Simulation summary

According to DFT-PBE, the (100) facet of Zn<sub>5</sub>S<sub>4</sub>Te in I-4m2, #119 (d<sub>slab</sub> = 7.8 Å) (remark: doubtful: the cells may differ in a second way, such as a distortion that only some of them made, so their differences needn't come from the stated change) has a theoretical smallest direct gap of 1.460 eV. At the DFT-PBEsol level, the (10-10) facet of CaGa<sub>2</sub> in P6<sub>3</sub>/mmc, #194 (d<sub>slab</sub> = 11.5 Å) shows a theoretical VBM–CBM gap of 0.00 eV. At the PBE+D3(BJ) level, the (110) facet of theta-alumina (d<sub>slab</sub> = 8.6 Å) shows an ionization potential of 6.43 eV. At the DFT (LDA) level, a neutral gallium vacancy defect (Vac<sub>Ga</sub>) (site 3 of 4) in SnGa<sub>4</sub>Se<sub>7</sub> in Pc, #7 (relative to the pure elements, supercell of 24 atoms) (remark: doubtful: it includes the strain energy of another functional's geometry) shows a formation enthalpy of 2.84 eV. According to PET-OMAD-S (machine-learned potential), the (11-20) facet of ZrTiN<sub>2</sub> in R-3m, #166 (d<sub>slab</sub> = 7.8 Å) has a surface formation energy of 2.82 J/m². According to PBE+D4, Al<sub>2</sub>AsSb in Cm, #8 has a theoretical VBM–CBM gap of 0.52 eV. At the DFT-r2SCAN level, rock-salt tantalum carbide in Fm-3m, #225 (remark: doubtful) shows a density of states within about 0.4 eV of the Fermi energy of 0.290 states/eV per atom. At the DFT-r2SCAN level, Sn6GeSi5 in P1 shows an a-axis length of 4.236 Å, a lattice constant b of 7.408 Å and a c-axis length of 11.28 Å. According to DFT-PBE, TaNbO5 in Pmn21 (remark: doubtful: it includes the strain energy of another functional's geometry) has an energy of mixing ΔE<sub>mix</sub> (reference states: Ta<sub>2</sub>O<sub>5</sub> and Nb<sub>2</sub>O<sub>5</sub>, both in space group Pmmn) of 2.224 meV per atom. According to DFT-PBEsol, the (010) facet of Nb<sub>2</sub>AsP in Pc, #7 (d<sub>slab</sub> = 4.8 Å) has a surface formation energy of 1.97 J/m². At the DFT-r2SCAN level, the (110) facet of GeSiO<sub>4</sub> in C222<sub>1</sub>, #20 (d<sub>slab</sub> = 5.0 Å) shows a surface formation energy of 0.73 J/m². At the DFT-PBEsol level, the (110) facet of RuCoZnGe in F-43m, #216 (d<sub>slab</sub> = 8.2 Å) shows an avg. NN distance r<sub>NN</sub> of 2.471 Å, a slab thickness between the outermost nuclei of 6.744 Å and a separation of the closest pair of atoms of 2.410 Å. At the DFT-r2SCAN level, a neutral aluminum vacancy defect (Vac<sub>Al</sub>) (next to 2 As and 2 P) in GaAl<sub>2</sub>PAs<sub>2</sub> in Cm, #8 (36-atom supercell) shows an average outward relaxation of the first-neighbor shell around the defect of -0.037 Å and a maximum host-atom displacement of 0.123 Å. At the revPBE level, L12 Ni<sub>3</sub>Pt shows a density of states within about 0.2 eV of the Fermi energy of 1.587 states/eV per atom, an average band velocity magnitude at E<sub>F</sub> of 2.571 10⁵ m/s, a spin polarization near the Fermi level of -69.43 % and a maximum site-projected spin moment of 0.769 μB. At the rev-vdW-DF2 level, Ti<sub>4</sub>C<sub>2</sub>TeSe<sub>3</sub> in Amm2, #38 shows a mass per unit volume of 4.739 g/cm^3, an avg. NN distance r<sub>NN</sub> of 2.314 Å, an a-axis length of 5.817 Å, a lattice constant b of 5.813 Å, a c-axis length of 12.02 Å and a Te–neighbour distance averaged over the 4 closest atoms of 2.881 Å. At the DFT-PBEsol level, the (0001) facet of tellurium-I (d<sub>slab</sub> = 8.0 Å) (remark: doubtful: it includes the strain energy of another functional's geometry) shows a surface formation energy of 0.61 J/m².